compound  space group  theory  plasma frequency [eV]  rms Fermi velocity [×10⁵ m/s]  resistivity times mean free path [×10⁻¹⁶ Ω m²]  lowest plasma frequency [eV]  highest plasma frequency [eV]  resistivity times mean free path along best axis [×10⁻¹⁶ Ω m²]
ordered Sc3GeTe0.5S1.5  #12  DFT-r2SCAN  3.28  5.27  25.2  2.58  3.59  20.1